Calculated properties

We ran r²SCAN on an O vacancy with added 2 H near the interface of amorphous SiO2 on β-Ga2O3(-201) (1.0 Å into the β-Ga2O3 from interface 1) (remark: one site in one model; the passivant doesn't stay bonded at the defect; includes a wider rearrangement of the stack; its depth differs with its charge; the same calculation in HSE06 missed its lab check) and found that its (+4/+2) charge transition level above the VBM of β-Ga₂O₃ is 1.35 eV. We ran LAK on r²SCAN+rVV10 geometries on 2H-MoTe2 (P63/mmc) with Ta on 4.17% of the Mo sites (5.4×10²⁰ cm⁻³) (bulk layered crystal, periodic array of neutral dopants, at the undoped r2SCAN+rVV10 lattice, no spin-orbit coupling) (remark: not checked against measurements) and found that its undoped-host energy of the K conduction-band valley measured from the conduction band minimum is 0.172 eV, its Δ energy of the K conduction valley above the CBM, doped vs. undoped is 0.012 eV, its energy of the K valence-band valley below the valence-band maximum in the undoped host is 0.025 eV and its Δ depth of the K valence valley below the valence band edge, doped vs. undoped is -0.029 eV.